compound	space group	system	theory	result
MnGa2Se4	I-42m	biaxially strained by -2.4% in the (001) plane	SevenNet-0 (machine-learned potential)	E_strained − E_unstrained 5.579 meV atom⁻¹; direction-averaged in-plane stress σip (positive for tension) -1.496 GPa
Ta2Nb4CN2	C2	+1% uniaxial strain along [001], other dimensions held	PET-OMat-S (machine-learned potential)	E_strained − E_unstrained 1.645 meV atom⁻¹; uniaxial stress σ (positive in tension) 3.768 GPa
SnGeO4	Pmn21	+1.12% shear strain between [001] and [100]	DFT-PBE	E_strained − E_unstrained 0.401 meV atom⁻¹; shear component of the stress tensor 1.026 GPa
MgZnTe2	P3m1	+4.5% equibiaxial strain in (11-20), other strain components zero	revPBE	E_strained − E_unstrained 32.97 meV atom⁻¹; direction-averaged in-plane stress σip (positive for tension) 3.222 GPa